When Ca2GeB2O7 (P-421m) (at 600 K) is calculated with r²SCAN, the lattice thermal conductivity is 3.7 W/(m K), the isotopically pure lattice thermal conductivity is 3.8 W/(m K), the lattice thermal conductivity in 100 nm grains is 3.0 W/(m K), the lattice thermal diffusivity is 1.1 mm²/s, the isochoric heat capacity is 3.41 MJ/(m³ K) and the heat capacity weighted anharmonic linewidth percent of frequency is 4.0.
We ran r2SCAN+rVV10 on Cs4BiSbCl12 (No. 141) (at 300 kelvin) and found that its lattice thermal conductivity is 0.37 W/(m K), its isotopically pure lattice thermal conductivity is 0.38 W/(m K), its lattice thermal conductivity in 100 nm grains is 0.34 W/(m K), its lattice thermal diffusivity is 0.29 mm²/s, its isochoric heat capacity is 1.28 MJ/(m³ K) and its heat capacity weighted anharmonic linewidth percent of frequency is 7.1.
When Sm2Be2GeO7 (P-421m) (at 600 K) is calculated with r²SCAN, the lattice thermal conductivity is 3.6 W/(m K), the isotopically pure lattice thermal conductivity is 3.6 W/(m K), the lattice thermal conductivity in 100 nm grains is 2.6 W/(m K), the lattice thermal diffusivity is 1.1 mm²/s, the isochoric heat capacity is 3.25 MJ/(m³ K) and the heat capacity weighted anharmonic linewidth percent of frequency is 3.9.
When MnSn4Te5 (No. 79) (at 300 kelvin) is calculated with r2SCAN+rVV10, the lattice thermal conductivity is 1.2 W/(m K), the isotopically pure lattice thermal conductivity is 1.2 W/(m K), the lattice thermal conductivity in 100 nm grains is 1.0 W/(m K), the lattice thermal diffusivity is 0.86 mm²/s, the isochoric heat capacity is 1.34 MJ/(m³ K) and the heat capacity weighted anharmonic linewidth percent of frequency is 7.7.
When In5As3S3 (No. 25) (at 600 kelvin) is calculated with r2SCAN+rVV10, the lattice thermal conductivity is 1.7 W/(m K), the isotopically pure lattice thermal conductivity is 1.7 W/(m K), the lattice thermal conductivity in 100 nm grains is 1.2 W/(m K), the lattice thermal diffusivity is 1.2 mm²/s, the isochoric heat capacity is 1.45 MJ/(m³ K) and the heat capacity weighted anharmonic linewidth percent of frequency is 5.4.
We ran r²SCAN on NaBa3SbO6 (R-3c) (at 300 K) and found that its lattice thermal conductivity (a) is 3.6 W/(m K), its lattice thermal conductivity (b) is 3.6 W/(m K) and its lattice thermal conductivity (c) is 4.6 W/(m K).
When CuCd2GaSe4 (No. 121) (at 300 kelvin) is calculated with r2SCAN+rVV10, the lattice thermal conductivity is 3.7 W/(m K), the isotopically pure lattice thermal conductivity is 3.7 W/(m K), the lattice thermal conductivity in 100 nm grains is 1.9 W/(m K), the lattice thermal diffusivity is 2.3 mm²/s, the isochoric heat capacity is 1.60 MJ/(m³ K) and the heat capacity weighted anharmonic linewidth percent of frequency is 2.9.
We ran r²SCAN on La4O4SeS2 (Amm2) (at 600 K) and found that its lattice thermal conductivity is 3.1 W/(m K), its isotopically pure lattice thermal conductivity is 3.1 W/(m K), its lattice thermal conductivity in 100 nm grains is 2.4 W/(m K), its lattice thermal diffusivity is 1.6 mm²/s, its isochoric heat capacity is 1.95 MJ/(m³ K) and its heat capacity weighted anharmonic linewidth percent of frequency is 3.9.
When trirutile Cr2MoO6 (at 600 kelvin) is calculated with r2SCAN+U, the lattice thermal conductivity (a) is 9.8 W/(m K), the lattice thermal conductivity (b) is 9.8 W/(m K) and the lattice thermal conductivity (c) is 11 W/(m K).
We ran r²SCAN on BaCu2Si2O7 (Pnma) (at 600 K) and found that its lattice thermal conductivity (a) is 1.5 W/(m K), its lattice thermal conductivity (b) is 2.2 W/(m K) and its lattice thermal conductivity (c) is 2.3 W/(m K).
We ran r2SCAN+rVV10 on SrCa2Se3 (No. 164) (at 300 kelvin) and found that its lattice thermal conductivity is 9.2 W/(m K), its isotopically pure lattice thermal conductivity is 9.8 W/(m K), its lattice thermal conductivity in 100 nm grains is 6.2 W/(m K), its lattice thermal diffusivity is 6.3 mm²/s, its isochoric heat capacity is 1.46 MJ/(m³ K) and its heat capacity weighted anharmonic linewidth percent of frequency is 0.78.
We ran r²SCAN on BaZn2Si2O7 (Cmcm) (at 600 K) and found that its lattice thermal conductivity is 1.6 W/(m K), its isotopically pure lattice thermal conductivity is 1.6 W/(m K), its lattice thermal conductivity in 100 nm grains is 1.4 W/(m K), its lattice thermal diffusivity is 0.60 mm²/s, its isochoric heat capacity is 2.63 MJ/(m³ K) and its heat capacity weighted anharmonic linewidth percent of frequency is 5.2.
When IrP3O9 (No. 2) (at 600 kelvin) is calculated with r²SCAN, the lattice thermal conductivity (a) is 2.6 W/(m K), the lattice thermal conductivity (b) is 2.6 W/(m K) and the lattice thermal conductivity (c) is 2.8 W/(m K).
We ran r²SCAN on Cu2Si2As3P (No. 5) (at 600 kelvin) (remark: metallic, and in good metals electrons carry most of the heat; the lattice part leaves out scattering by electrons, so may be too high) and found that its lattice thermal conductivity (a) is 4.8 W/(m K), its lattice thermal conductivity (b) is 4.8 W/(m K) and its lattice thermal conductivity (c) is 3.7 W/(m K).
We ran r²SCAN on ScAlN2 (No. 26) (at 600 kelvin) and found that its lattice thermal conductivity (a) is 28 W/(m K), its lattice thermal conductivity (b) is 18 W/(m K) and its lattice thermal conductivity (c) is 26 W/(m K).
When ScTe (No. 194) (at 600 kelvin) is calculated with r²SCAN (remark: metallic, and in good metals electrons carry most of the heat; by r2SCAN, their part is 9 W/(m K) at 300 K; the lattice part leaves out scattering by electrons, so may be too high), the lattice thermal conductivity (a) is 2.1 W/(m K), the lattice thermal conductivity (b) is 2.1 W/(m K) and the lattice thermal conductivity (c) is 3.2 W/(m K).